ordered Mg0.25Cd0.75Se0.25S0.25Te0.5 (Cm, #8) was studied in PET-OMat-S (machine-learned potential), where its formation enthalpy equals -0.68 eV/atom.
Within WC, Fe4Co3PtNi2 (P4mm, #99) (remark: doubtful: it includes the strain energy of another functional's geometry) is found to have a formation enthalpy of -0.02 eV/atom.